Experiment gives Na2Si2O5 (phase not stated) a density of 2.496 g/cm³. Within r²SCAN+rVV10, Na2Si2O5 (Cc) is found to have a ρ of 2.51 g cm⁻³, an energy above the convex hull of competing phases of 12 meV per atom and a cohesive energy Ec of 5.65 eV/atom. MgPtBi (F-43m) was studied in r²SCAN+rVV10, where its ρ equals 10.66 g cm⁻³, its energy above the convex hull of competing phases equals 12 meV per atom, its cohesive energy Ec equals 4.07 eV/atom and its DOS at the Fermi level equals 0.37 per eV per atom. Within PBEsol, Lu2Ru (I4/mmm) is found to have a ρ of 11.30 g cm⁻³ and a DOS at the Fermi level of 0.43 per eV per atom. NaLi2CdTl2 (P4/mmm) was studied in r²SCAN, where its ρ equals 7.09 g cm⁻³, its energy above the convex hull of competing phases equals 20 meV per atom, its cohesive energy Ec equals 1.79 eV/atom and its DOS at the Fermi level equals 0.36 per eV per atom. Cs2PdCl2F3 (P4/mmm) was studied in r²SCAN, where its ρ equals 3.85 g cm⁻³, its energy above the convex hull of competing phases equals 24 meV per atom and its cohesive energy Ec equals 3.36 eV/atom. Within r²SCAN, TiZnAl2 (P4/mmm) is found to have a ρ of 4.62 g cm⁻³, an energy above the convex hull of competing phases of -13 meV per atom, a cohesive energy Ec of 3.76 eV/atom and a DOS at the Fermi level of 0.30 per eV per atom. CsPdH4 (P4/mmm) was studied in r²SCAN+rVV10, where its ρ equals 5.26 g cm⁻³, its energy above the convex hull of competing phases equals 71 meV per atom, its cohesive energy Ec equals 2.60 eV/atom and its DOS at the Fermi level equals 0.07 per eV per atom. ThPaAl4 (F-43m) was studied in r²SCAN, where its ρ equals 7.71 g cm⁻³, its energy above the convex hull of competing phases equals 66 meV per atom, its cohesive energy Ec equals 4.80 eV/atom and its DOS at the Fermi level equals 0.99 per eV per atom.